| compound | symmetry | theory | heat of formation [eV atom⁻¹] |
|---|---|---|---|
| Ge1 In1 N2 Zr4 | P-6m2 | rVV10 | -1.14 |
| Cd1 Se2 Te1 Zn2 | P3m1 | PET-OMAD-S (machine-learned potential) | -0.50 |